formula	system	functional	remark	oxygen-17 quadrupolar coupling C_Q [MHz]
underdense amorphous InGaZnO4 of density 4.75 g/cm³	O atom (bonded to 2 In and 2 Zn; 2.62 Å from the defect) at an O vacancy (charge 0; the missing O was bonded to 2 In and 1 Ga; nearest metals Ga at 1.4 Å, In at 1.7 Å, In at 2.3 Å, Ga at 3.3 Å and Zn at 3.8 Å)	LAK on r2SCAN geometries	such values missed their lab check; a learned potential made the glass; the sign means little, as η is near 1	-2.67